Computed values

formula & space group & system & functional & result \\
\hline
orthorhombic B$_3$NP$_2$ & Imm2 & - & M11-L & calculated min. direct gap 1.620 eV \\
trigonal lithium titanium fluoride (Li$_2$TiF$_6$) & P$\bar{3}$1m & - & LDA & ⟨ε$_∞$⟩ 2.609; mean long-wavelength refractive index 1.615; birefringence (n$_e$ − n$_o$) 0.019 \\
cubic CrRu intermetallic & Pm$\bar{3}$m & - & BEEF-vdW & net magnetic moment μ 1.0 μB/atom \\
K2NiF4-type Ca2SiO4 & I4/mmm & +1.5% shear strain between [001] and [100] & rigid-ion Morse (force field) & ΔE vs. the undeformed cell 0.623 meV per atom; shear component of the stress tensor 1.209 GPa \\